formula; space group; case; theory; remark; result; experiment
CdIrSr2; Cm, monoclinic; (001) plane strained biaxially by +2.25%; MACE-MPA-0 (machine-learned potential); -; volume per atom 37.6 Å^3/atom; -
Al2Cu2NiPtTi2; P-4m2, tetragonal; -; r2SCAN; -; calculated electronic band gap 0.00 eV; -
CsKTe; F-43m, cubic; -; r2SCANh; -; calculated minimum direct band gap 3.025 eV; -
KLiBe2As2; P-3m1; -; MN12-SX; -; calculated electronic band gap 2.00 eV; -
Cr2Mn3Al; P4/mmm; -; PET-OMat-S (machine-learned potential); -; volume per atom 11.5 Å^3/atom; -
Ba3In4O9; R-3, rhombohedral; -; r2SCAN; -; volume per atom 15.4 Å^3/atom; -
Al2As3PSb2; R3m, rhombohedral; -; r2SCAN; -; minimum optical phonon frequency ω_min at the Γ point (imaginary modes negative) -31.04 cm-1; -
CoFeMnSn; Pmmm, orthorhombic; -; OFR2; -; ΔEf 0.04 eV/atom; -
Zr3Te; Pm-3m; on the lattice of Ti3Te; r2SCAN+SOC; -; average DOS within approximately ±0.2 eV of the Fermi level 0.976 states/eV per atom; -
PbTe; P63/mmc, hexagonal; ε_[11-20] = +1.6%, uniaxial; PBEsol0; -; calculated electronic band gap 0.85 eV; unstrained PbTe (phase not stated): band gap = 0.31 eV (298 K, direct, at L point)
O3TiZn; Cmc21, orthorhombic; -; r2SCAN+rVV10; doubtful; electron band mass 2.32 m_0; -
Cd4Mg2S3Se3; P3m1, trigonal; (0001) plane strained biaxially by +2%; r2SCAN; -; out-of-plane strain ε⊥ for the (0001) orientation -1.859 %; -
Ag8InSn3; Imm2, orthorhombic; -; r2SCAN+SOC; doubtful: it includes the strain energy of another functional's geometry; ΔEf 0.04 eV/atom; -
InAl5As6; C222; -; r2SCAN+SOC; -; volume per atom 23.7 Å^3/atom; -
GaO4V; P2/c, monoclinic; in the unit cell of GaTaO4; PBEsol+DMFT; -; "largest local d moment surviving at long times in the paramagnet 0.014 μ_B; largest instantaneous d-electron local moment 1.452 μ_B"; -
MgHgSn2P4; I-4; +0.8% uniaxial strain along [001]; HSE06; -; "calculated minimum direct band gap 1.319 eV; E_strained − E_unstrained 0.276 meV/atom; uniaxial stress (tension positive) 0.445 GPa"; -
Nb3Ta4; P6/mmm, hexagonal; (0001) plane strained biaxially by -2.4%; HSE06; without LO-TO splitting; ω_max(Γ) 345 cm-1; -
HfIrMgZn; F-43m, cubic; -; optPBE-vdW; -; ΔEf -0.53 eV/atom; -
GePd; P213, cubic; in the unit cell of NiGe; HSE06; without LO-TO splitting; ω_max(Γ) 293 cm-1; -
AsBaGa; P3m1, trigonal; -; r2SCAN; without LO-TO splitting; ω_max(Γ) 174 cm-1; -
AsMg2Rb2Sb; P4mm, tetragonal; -; PBEsol+D3; -; calculated electronic band gap 1.03 eV; -
AgSSeY; P21, monoclinic; -; HSE06; doubtful: it includes the strain energy of another functional's geometry; ΔEf -1.49 eV/atom; -
PbS4Zn3; P-43m, cubic; -; MGGAC; -; mh* (harmonic average over directions) 0.939 m_0; -
Cl6HgNb2; C2/m, monoclinic; -; LDA; -; calculated electronic band gap 0.00 eV; -